Calculated properties

At the rev-vdW-DF2 level, the reaction Al(MeCp)(CH3)* → Al(CH3)* + (MeCp)* on Al/Sc-terminated Al3Sc(111) (remark: the saddle has no imaginary mode on a rigid slab) shows a Al-C distance in the transition state (breaking bond) of 2.27 Å, a net Bader charge on the adsorbate in the transition state of -0.37 e and a zero-point correction to the forward barrier of 0.00 eV. At the rev-vdW-DF2 level, the reaction Al(CH3CH(CH2)CH3)3Cl* + TiCl3* → Al(CH3CH(CH2)CH3)2Cl* + Ti(CH3CH(CH2)CH3)Cl3* on Al-terminated γ-TiAl(110) shows a Al-C distance in the transition state (breaking bond) of 3.03 Å, a C-Ti distance in the transition state (forming bond) of 3.00 Å, a magnitude of the transition state's imaginary frequency (rigid slab) of 73 cm-1, a net Bader charge on the adsorbate in the transition state of -2.01 e and a zero-point correction to the forward barrier of 0.04 eV.